Simulation summary

Q: What does GGA-PBE give for orthorhombic Li$_{4}$TiS$_{3}$O (Cmc2$_{1}$)?
A: The reciprocal of the direction-averaged inverse hole effective mass is 1.079 m₀.

Q: What does GLLB-SC give for 6H-SiC (under biaxial strain of +2% in the (10-10) plane)?
A: The reciprocal of the direction-averaged inverse hole effective mass is 0.610 m₀.
Measurements on unstrained SiC (6H, P63mc) find a hole mass of 1 m_e.

Task: estimate the GGA-PBEsol result for rhombohedral Ge$_{3}$Si$_{3}$N$_{8}$ (R3) (under biaxial strain of -4.5% in the (0001) plane) (remark: doubtful).
Answer: reciprocal of the direction-averaged inverse hole effective mass 1.232 m₀

Q: What does GGA-PBE give for CsLuC2O6 (C2/c) (+2% uniaxial strain along [100]) (remark: doubtful)?
A: The reciprocal of the direction-averaged inverse hole effective mass is 2.977 m₀.

Q: What does GGA-PBEsol give for orthorhombic CsLaZr$_{2}$O$_{6}$ (Amm2)?
A: The reciprocal of the direction-averaged inverse hole effective mass is 1.387 m₀.

Task: estimate the GGA-PBEsol result for monoclinic ScLuTa$_{2}$O$_{8}$ (P2) (under uniaxial strain of +3% in the [001] direction, other dimensions fixed).
Answer: reciprocal of the direction-averaged inverse hole effective mass 2.401 m₀

Q: What does GGA-PBEsol give for rhombohedral Al$_{2}$Se$_{3}$ (R-3c)?
A: The reciprocal of the direction-averaged inverse hole effective mass is 0.498 m₀.

Q: What does LAK give for rhombohedral CdInAlO$_{4}$ (R3m) (under biaxial strain of +0.75% in the (0001) plane) (remark: doubtful)?
A: The reciprocal of the direction-averaged inverse hole effective mass is 3.462 m₀.

Q: What does SCAN give for tetragonal In$_{5}$AlP$_{6}$ (P-4m2) (external pressure of 6 GPa)?
A: The reciprocal of the direction-averaged inverse hole effective mass is 0.237 m₀.

Task: estimate the RPBE result for rock-salt NaBr (external pressure of 6 GPa).
Answer: reciprocal of the direction-averaged inverse hole effective mass 0.946 m₀

Task: estimate the GGA-PBE result for CuGaSiO4 (#9) (-0.5% isotropic strain within the (001) plane).
Answer: reciprocal of the direction-averaged inverse hole effective mass 3.631 m₀, strain-induced change in total energy 0.279 meV/atom and ⟨σ$_{∥}$⟩ (tension positive) -0.773 GPa

Task: estimate the PBE+D3+SOC result for KSrBr3 (P4/mbm) (remark: doubtful).
Answer: reciprocal of the direction-averaged inverse hole effective mass 1.181 m₀

Task: estimate the GGA-PBEsol result for AlYO3 (P3m1) (at 10 GPa).
Answer: reciprocal of the direction-averaged inverse hole effective mass 1.226 m₀

Q: What does GGA-PBE give for trigonal CdZn$_{2}$Te$_{3}$ (P3m1)?
A: The reciprocal of the direction-averaged inverse hole effective mass is 0.171 m₀, the arithmetic mean of the Voigt and Reuss shear moduli is 18.33 GPa, the polycrystalline Young's modulus (Hill) is 47.64 GPa, the C11 is 66.64 GPa and the C12 is 26.47 GPa.

Task: estimate the GGA-PBE result for trigonal LaScO$_{3}$ (P3m1).
Answer: reciprocal of the direction-averaged inverse hole effective mass 1.903 m₀

Task: estimate the GGA-PBE result for monoclinic TaVO$_{5}$ (Pm) (external pressure of 10 GPa).
Answer: reciprocal of the direction-averaged inverse hole effective mass 1.768 m₀

Task: estimate the PBE+D3(BJ) result for Ge5SiN8 (Pm) (at 20 GPa).
Answer: reciprocal of the direction-averaged inverse hole effective mass 2.128 m₀

Q: What does GGA-PBE give for tetragonal PbLaAlO$_{4}$ (I4mm)?
A: The reciprocal of the direction-averaged inverse hole effective mass is 0.661 m₀.

Task: estimate the GGA-PBEsol result for trigonal Rb$_{4}$ZrPtBr$_{12}$ (P-3m1) (remark: doubtful).
Answer: reciprocal of the direction-averaged inverse hole effective mass 1.442 m₀

Task: estimate the GGA-PBE result for trigonal Mg$_{3}$Zn$_{3}$SSe$_{5}$ (P3m1).
Answer: reciprocal of the direction-averaged inverse hole effective mass 0.452 m₀

Q: What does r²SCAN give for Sn2SiGe7C10 (C2) (+0.75% shear strain between [100] and [001])?
A: The reciprocal of the direction-averaged inverse hole effective mass is 0.356 m₀.

Task: estimate the PBE+D3 result for matlockite-type BaFI (P4/nmm) (+0.8% strain applied along the [100] axis) (remark: doubtful).
Answer: reciprocal of the direction-averaged inverse hole effective mass 0.893 m₀

Task: estimate the rev-vdW-DF2 result for WMo3O12 (Pm) (+1.8% shear strain between [100] and [001]) (remark: doubtful).
Answer: reciprocal of the direction-averaged inverse hole effective mass 1.830 m₀

Task: estimate the GGA-PBEsol result for Rb2AgInCl6 double perovskite (remark: doubtful).
Answer: reciprocal of the direction-averaged inverse hole effective mass 0.592 m₀